DFT results

formula	space group	case	functional	remark	result	experimental value
Sr2Pd4As3	I-4m2	+1% biaxial strain in the (001) plane, other dimensions held	r2SCAN	-	average nearest-neighbor distance ⟨dNN⟩ 2.672 Å; shortest center-to-vertex distance in the Sr coordination polyhedron 3.272 Å; longest Sr–neighbour distance in the first coordination sphere 3.500 Å	-
Ru7Ge3Si	P-6m2	-	r2SCAN	-	crystal density 9.742 g/cm3; average nearest-neighbor distance ⟨dNN⟩ 2.470 Å; lattice parameter a 4.117 Å; length of lattice vector c 11.07 Å; Ru-site bond distance averaged over the first neighbor shell 2.730 Å	-
Cs2KTiF6	Fm-3m	-1.5% biaxial strain in the (111) plane	r2SCAN	-	spin polarization around the Fermi energy 100 %; largest atomic spin magnetic moment 0.902 μ_B; average of the two in-plane principal stresses (tension taken as positive) -0.820 GPa	-
MgHf3C	Pm-3m	-	PET-MAD-S 1.6 (machine-learned potential)	-	E_f -0.36 eV atom⁻¹	-
Y2Fe17C3	R-3m	-	PBE	-	volume 12.2 Å³/atom	-
LaH2Br	R-3m	on the lattice of LaH2I	HSE06+D3(BJ)	-	CBM effective mass 2.02 m0	-
L10 VRh	-	+3.38% shear strain between [110] and [001]	HSE06	-	electronic density of states near the Fermi level (within about 0.2 eV) 0.772 states/eV per atom; ⟨vF⟩ 5.972 10⁵ m/s; total energy per atom referenced to zero strain 6.267 meV/atom; shear stress τ 4.267 GPa	-
YNi2	Fd-3m	-	PBEsol+DMFT	-	max. long-lived d moment (PM state) 0.056 μ_B; largest instantaneous d-shell magnetic moment 1.022 μ_B; quasiparticle mass renormalisation 1.251	-
antiperovskite Ca3SnO	Pm-3m	at 1 GPa	HSE06	-	computed bandgap 0.42 eV	-
Ga5NAs3Sb	Cm	on the lattice of In5NAs3Sb	PBEsol	doubtful: a control may not isolate what it is meant to, or may not be quite as described	average nearest-neighbor distance ⟨dNN⟩ 2.430 Å; Ga-site bond distance averaged over the first neighbor shell 2.601 Å	-
TiCo2RuSi5	P3m1	-	PBEsol	-	computed bandgap 0.00 eV	-
ZrNi2As2	I4/mmm	-	rSCAN	-	electronic density of states near the Fermi level (within about 0.2 eV) 0.499 states/eV per atom	-
RuCrSb2	Pmc2_1	spins parallel	OFR2	-	net spin moment 0.74 μ_B/atom	-
wakefieldite (yttrium orthovanadate)	-	-1% biaxial strain in the (100) plane	SCAN	-	computed minimum vertical band gap 3.385 eV	unstrained YVO4 (I41/amd): optical gap = 4.0 eV (absorption edge, approximate)
V2Nb2S5Se3	Pm	spins ferromagnetic	r2SCAN+D3(BJ)	-	electronic density of states near the Fermi level (within about 0.4 eV) 0.447 states/eV per atom; spin polarization around the Fermi energy 34.97 %; largest atomic spin magnetic moment 1.431 μ_B	-
GeAsS3	C2/m	-	r2SCAN+rVV10	doubtful	CBM effective mass 0.55 m0	-
Ag2HgPbS2Te2	C2	-	LDA	-	electronic density of states near the Fermi level (within about 0.2 eV) 0.239 states/eV per atom	-
Ba2IrO4	P2/m	-	HSE06	-	net spin moment 0.14 μ_B/atom	-
Cs2N3Br	P4/mbm	-	r2SCAN	doubtful	hole eff. mass (directional harmonic avg.) 3.307 m0	-
Ti4CoAg8Al3	P4/mmm	at 8 GPa	PBEsol	doubtful	electronic density of states near the Fermi level (within about 0.4 eV) 0.853 states/eV per atom; spin polarization around the Fermi energy -16.47 %; largest atomic spin magnetic moment 1.620 μ_B	-
Mg3Hg3Se2Te4	P3m1	-	TASK	-	CBM effective mass 0.13 m0	-
C4H12F4O2Te2Pb2	P-1	at 4.5 GPa	r2SCAN+rVV10	-	volume 10.1 Å³/atom	-
HfW4Si3C8	P3m1	+1.5% biaxial strain in the (0001) plane	r2SCAN	-	lattice strain perpendicular to the (0001) planes -1.002 %	-
C14H12N2O4	P-1	at 3 GPa	GLLB-SC	doubtful	CBM effective mass 4.43 m0	-